First-principles data

We ran GGA-PBEsol on Ag<sub>5</sub>Br<sub>4</sub>F (I4/mmm) (at 1.5 gigapascals) and found that its lattice constant a is 9.024 Å, its lattice parameter c is 5.398 Å, its ρ is 6.634 g/cm³, its mean nearest-neighbor separation is 2.530 Å, its minimum first-shell distance around Br is 2.666 Å and its longest Br bond length in the first coordination shell is 2.809 Å.
When trirutile CoO<sub>6</sub>Ta<sub>2</sub> (spin-polarized, FM) is calculated with r²SCAN, the lattice constant a is 4.749 Å, the lattice parameter c is 9.138 Å, the ρ is 8.329 g/cm³ and the mean nearest-neighbor separation is 1.993 Å. Experiment gives CoO6Ta2 (trirutile, P42/mnm) a = 4.736, c = 9.171 Å.